First-principles data

| Compound | Space group | System | Method | Remark | Result |
|---|---|---|---|---|---|
| MgZr3As | Pm-3m | - | r²SCAN | - | density of states N(E) averaged over approximately EF ± 0.2 eV 0.705 states/eV per atom |
| CaCu2Zn2B | P4/mmm | - | AM05 | - | density of states N(E) averaged over approximately EF ± 0.2 eV 0.258 states/eV per atom |
| Zn2Si | Fm-3m | +2% biaxial strain in the (001) plane, other dimensions held | r2SCAN+D4 | - | density of states N(E) averaged over approximately EF ± 0.2 eV 0.194 states/eV per atom; average electron speed at the Fermi level 10.14 10⁵ m/s; strain energy per atom 7.692 meV per atom; average in-plane stress (tensile positive) 3.414 GPa |
| YbPdAg4 | F-43m | - | r2SCAN+SOC | doubtful | density of states N(E) averaged over approximately EF ± 0.2 eV 1.955 states/eV per atom |
| Co3Fe2Sn | P-3m1, trigonal | - | optB88-vdW | - | density of states N(E) averaged over approximately EF ± 0.2 eV 1.251 states/eV per atom; DOS spin polarization near EF -70.74 %; largest on-site spin moment 2.802 μ_B |
| GeMo4Sn3 | P-6m2, hexagonal | - | HLE17 | - | density of states N(E) averaged over approximately EF ± 0.2 eV 0.758 states/eV per atom |
| AlPd2V | Fm-3m, cubic | same cell size and shape as VNi2Al | BLYP | - | density of states N(E) averaged over approximately EF ± 0.2 eV 1.068 states/eV per atom; average electron speed at the Fermi level 2.388 10⁵ m/s; DOS spin polarization near EF 38.31 %; largest on-site spin moment 1.324 μ_B |
| HfMgPd2 | P4/mmm, tetragonal | - | HSE | - | density of states N(E) averaged over approximately EF ± 0.2 eV 0.414 states/eV per atom; average electron speed at the Fermi level 7.795 10⁵ m/s |
| Nb3Te2 | I4/mmm, tetragonal | +2% equibiaxial strain in (001), other strain components zero | r2SCAN+D3(BJ) | - | density of states N(E) averaged over approximately EF ± 0.2 eV 0.500 states/eV per atom; average in-plane stress (tensile positive) 5.306 GPa |
| Fe2MnPt3 | P4/mmm, tetragonal | - | GGA-PBEsol | not the ground state | density of states N(E) averaged over approximately EF ± 0.2 eV 0.921 states/eV per atom; DOS spin polarization near EF -50.99 %; C11 177.5 GPa; C12 268.7 GPa; C13 152.9 GPa; C33 337.2 GPa |
| A15 SiV3 | Pm-3n, cubic | +1.6% uniaxial deformation along [111] | HSE | - | density of states N(E) averaged over approximately EF ± 0.2 eV 1.096 states/eV per atom; strain energy per atom 2.686 meV per atom; uniaxial normal stress (compression negative) 2.865 GPa |
| BCo | Pnma, orthorhombic | - | DFT-LDA | - | density of states N(E) averaged over approximately EF ± 0.2 eV 0.209 states/eV per atom |